DFT results

Calculations on BaMnAsCl in #8 (+3.6% biaxial strain in the (001) plane, other dimensions held) with DFT-HSE06 yield a net spin moment of 0.00 Bohr magnetons per atom.

Calculations on TiO$_2$(B) in #12 (-3% biaxial strain in the (001) plane) with GFN1-xTB (tight binding) yield an energy difference ΔE with respect to the unstrained lattice of 19.29 meV per atom and a mean in-plane stress σ$_∥$ (positive = tensile) of -10.22 GPa.

With PET-OMAD-S (machine-learned potential), we obtain for hexagonal CdSe (+0.8% biaxial strain in the (11-20) plane) (remark: without LO-TO splitting) a highest phonon wavenumber at q = 0 (without LO–TO splitting) of 181 cm-1.

With HSE06@PBE, we obtain for CdBe$_2$N$_2$ in #164 a theoretical E$_g$ (direct) of 2.777 eV.

With PET-OMAD-S (machine-learned potential), we obtain for an atomically thin sheet of WTe$_2$ (-1% biaxial strain in its plane) (remark: without LO-TO splitting) a highest phonon wavenumber at q = 0 (without LO–TO splitting) of 247 cm-1.

Calculations on AgCd$_2$CCl in #74 (Ima2 order) with DFT-r2SCAN yield a volumetric mass density of 6.806 g/cc, an average nearest-neighbor distance ⟨d$_{NN}$⟩ of 2.441 Å, an a-axis length of 6.448 Å, a cell length b of 8.979 Å and a c lattice constant of 6.407 Å.

With DFT-PBE, we obtain for Zr$_2$IrRuNi$_2$Si$_4$ in #21 a density of states N(E) averaged over approximately E$_F$ ± 0.2 eV of 0.522 states/eV per atom.

With PET-OMAD-S (machine-learned potential), we obtain for 8H-ZnS in #186 (+0.8% biaxial strain in the (0001) plane) an energy difference ΔE with respect to the unstrained lattice of 1.180 meV per atom and a mean in-plane stress σ$_∥$ (positive = tensile) of 1.216 GPa.

Calculations on ordered In$_{0.5}$Ga$_{0.5}$AlO$_3$ in #8 with MACE-MPA-0 (machine-learned potential) yield a lowest ω$_{opt}$(Γ) (< 0 if imaginary) of 82.63 cm-1.

Calculations on ordered Ba$_{0.5}$Sr$_{0.5}$Zr$_{0.5}$Ti$_{0.5}$O$_3$ in #25 (-0.75% uniaxial strain along [001]) with DFT-PBE yield a volume of 13.9 A^3/atom.

With rSCAN, we obtain for Cu2AlGaO4 in P-3m1 an electron effective mass of 0.54 m_e.

Calculations on PbCd6HgSe8 in Pm (+0.5% biaxial strain in the (001) plane) with DFT-PBEsol yield a maximum first-shell bond length around selenium of 2.888 Å and a lattice strain Δd/d$_0$ of the (001) planes of -0.514 %.